Computed values

Mg₂Sc₃Ag in P4/mmm was studied in optB88-vdW, where its density of states within about 0.2 eV of the Fermi level equals 1.085 states/eV per atom.
Within r²SCAN, NbZrTi₂N₄ in Pmm2 is found to have a density of states within about 0.2 eV of the Fermi level of 0.446 states/eV per atom.
Within HSE, LaCo2Ga2B in P4/mmm (+2.25% shear strain between [100] and [001]) is found to have a density of states within about 0.2 eV of the Fermi level of 0.269 states/eV per atom, a spin polarisation near the Fermi level of 61.99 %, a largest spin moment on one atom of 1.398 μB, an energy relative to the unstrained cell of 2.041 meV/atom and a shear stress of 1.896 GPa.
Within GGA-PBEsol, Ta₃Sb₂ in R3̄m (in the Sc₃Sb₂ lattice) is found to have a density of states within about 0.2 eV of the Fermi level of 0.758 states/eV per atom.
ordered PtSi₀.₇₅Ge₀.₂₅ in Pm (-3% [001] uniaxial strain, lateral dimensions fixed) was studied in r2SCAN+rVV10, where its density of states within about 0.2 eV of the Fermi level equals 0.215 states/eV per atom, its energy relative to the unstrained cell equals 13.40 meV/atom and its uniaxial stress, positive in tension equals -9.717 GPa.
ordered InP₀.₂₅Sb₀.₇₅ in R3m was studied in MS-PBEl, where its density of states within about 0.2 eV of the Fermi level equals 0.043 states/eV per atom.
Zr₃Pd₂Zn in P4mm was studied in HSE, where its density of states within about 0.2 eV of the Fermi level equals 0.624 states/eV per atom.
Within r²SCAN, YScTe in P4/nmm (remark: doubtful: the average over energy may be far from the value at the Fermi level itself, and can even change the other way) is found to have a density of states within about 0.2 eV of the Fermi level of 0.875 states/eV per atom.
TaMo₇ in Im3̄m was studied in r2SCAN-L, where its density of states within about 0.2 eV of the Fermi level equals 0.599 states/eV per atom.
Within LAK, TaWS₂Se₂ in P3m1 (+2% equibiaxial strain in (0001)) is found to have a density of states within about 0.2 eV of the Fermi level of 0.420 states/eV per atom.
HfMoCo₄ in F4̄3m was studied in MS-PBEl, where its density of states within about 0.2 eV of the Fermi level equals 1.580 states/eV per atom.
Within optB86b-vdW, Mg2Y3Sn in P-3m1 is found to have a density of states within about 0.2 eV of the Fermi level of 0.732 states/eV per atom.
Within GGA-PBEsol, NbWMo₂ in F4̄3m is found to have a density of states within about 0.2 eV of the Fermi level of 0.475 states/eV per atom, a mean Fermi velocity of 7.287 10⁵ m/s, a shear modulus (Hill average) of 117.8 GPa, a Young's modulus (Hill average) of 308.0 GPa, an elastic constant C11 of 470.6 GPa and an elastic constant C12 of 164.6 GPa.
Within HSE, BaCaCu in I4mm is found to have a density of states within about 0.2 eV of the Fermi level of 0.766 states/eV per atom and a mean Fermi velocity of 4.172 10⁵ m/s.
VNi in P4/mmm was studied in LDA, where its density of states within about 0.2 eV of the Fermi level equals 0.861 states/eV per atom, its mean Fermi velocity equals 3.864 10⁵ m/s, its shear modulus (Hill average) equals 97.20 GPa, its Young's modulus (Hill average) equals 257.8 GPa, its elastic constant C11 equals 436.6 GPa and its elastic constant C12 equals 117.5 GPa.
Within HSE, ScNb₂B₄ in Immm is found to have a density of states within about 0.2 eV of the Fermi level of 0.195 states/eV per atom.
NiCuZnAl in P4mm was studied in LDA, where its density of states within about 0.2 eV of the Fermi level equals 0.336 states/eV per atom and its mean Fermi velocity equals 8.173 10⁵ m/s.
Within WC, SnGe in Pmma (at 2 GPa) is found to have a density of states within about 0.2 eV of the Fermi level of 0.089 states/eV per atom.
Within r²SCAN, NbCd2 in P6/mmm is found to have a density of states within about 0.2 eV of the Fermi level of 0.875 states/eV per atom, a mean Fermi velocity of 2.468 10⁵ m/s, a Drude plasma energy (mean over directions) of 2.882 eV, a Drude plasma energy (in the basal plane) of 2.054 eV, a Drude plasma energy (along c) of 4.060 eV and a resistivity times mean free path, ρλ (mean over directions) of 21.74 10⁻¹⁶ Ω m².
Within TM, Ba₂BiSb₂ in Immm is found to have a density of states within about 0.2 eV of the Fermi level of 0.439 states/eV per atom.
ZrAgInAl in Pmmm (in the ZrZnInAl lattice) was studied in HSE12s, where its density of states within about 0.2 eV of the Fermi level equals 0.291 states/eV per atom and its mean Fermi velocity equals 7.129 10⁵ m/s.
Ir₂InSn in P4/mmm was studied in GGA-PBEsol, where its density of states within about 0.2 eV of the Fermi level equals 0.275 states/eV per atom, its shear modulus (Hill average) equals 58.02 GPa, its Young's modulus (Hill average) equals 158.6 GPa, its elastic constant C11 equals 257.5 GPa, its elastic constant C12 equals 165.0 GPa and its elastic constant C13 equals 165.7 GPa.
CaPd₃B in P4mm was studied in HSE, where its density of states within about 0.2 eV of the Fermi level equals 0.362 states/eV per atom.
RuB in P6̄m2 (+2.4% equibiaxial strain in (112̄0)) was studied in LAK, where its density of states within about 0.2 eV of the Fermi level equals 0.284 states/eV per atom, its mean Fermi velocity equals 6.526 10⁵ m/s, its energy relative to the unstrained cell equals 23.59 meV/atom and its mean in-plane stress, positive in tension equals 14.83 GPa.
Within r²SCAN, Ru₅Pb₃ in Cmmm is found to have a density of states within about 0.2 eV of the Fermi level of 0.603 states/eV per atom, a spin polarisation near the Fermi level of 44.48 % and a largest spin moment on one atom of 2.169 μB.
Within LDA, MgLuYAl in F4̄3m (in the MgLaYAl lattice) is found to have a density of states within about 0.2 eV of the Fermi level of 0.616 states/eV per atom and a mean Fermi velocity of 3.897 10⁵ m/s.
Within HSE, AgCu in Pm-3m is found to have a density of states within about 0.2 eV of the Fermi level of 0.251 states/eV per atom.
Within rVV10, ZrTe₂ in R3̄m ((0001) in-plane biaxial strain of +1%, no out-of-plane cell relaxation) is found to have a density of states within about 0.2 eV of the Fermi level of 0.287 states/eV per atom, a mean Fermi velocity of 4.221 10⁵ m/s, an energy relative to the unstrained cell of 1.430 meV/atom and a mean in-plane stress, positive in tension of 0.748 GPa.
Within optB86b-vdW, Pt₂CoAl in P4/mmm is found to have a density of states within about 0.2 eV of the Fermi level of 1.093 states/eV per atom, a mean Fermi velocity of 2.255 10⁵ m/s, a spin polarisation near the Fermi level of -64.06 % and a largest spin moment on one atom of 1.503 μB.
Within GGA-PBEsol, ScPtCuZn in F4̄3m is found to have a density of states within about 0.2 eV of the Fermi level of 0.496 states/eV per atom, a mean Fermi velocity of 6.428 10⁵ m/s, a shear modulus (Hill average) of 27.78 GPa, a Young's modulus (Hill average) of 78.19 GPa and a Poisson's ratio (Hill average) of 0.407.
Hf₃CN₂ in Immm (in the Ti₃CN₂ lattice) was studied in SCAN, where its density of states within about 0.2 eV of the Fermi level equals 0.206 states/eV per atom.
Within LDA (VWN), HfPd₂Cu in I4/mmm is found to have a density of states within about 0.2 eV of the Fermi level of 0.372 states/eV per atom and a mean Fermi velocity of 5.425 10⁵ m/s.